Calculations on KNaCu2Te2 (11-20) (space group No. 164) (4.4 Å film) with SCAN+rVV10 yield an IP of 4.28 eV. With WC, we obtain for Zn_Pt in Pt2Si (space group No. 139) (12.5% Zn) a N(E) within ~0.4 eV of EF of 0.343 states/eV per atom.